Computed values

## amorphous Ga-Zn oxide (Ga:Zn = 1:5), Zn atom (bonded to 5 O; to 4 O without the defect; 3.57 Å from the defect) at interstitial H (charge -1; as a hydroxyl; nearest metals Zn at 2.4 Å, Zn at 2.6 Å, Zn at 2.7 Å, Zn at 2.7 Å and Zn at 2.7 Å)
r2SCAN meta-GGA results
remark: such values missed their lab check; a learned potential made the glass; metals trap two of the electrons, and in HSE06 such forms are almost never as stable as charge +1; includes a lasting rearrangement of the glass
quadrupole coupling C_Q of ⁶⁷Zn: 23.2 MHz
field-gradient asymmetry η: 0.36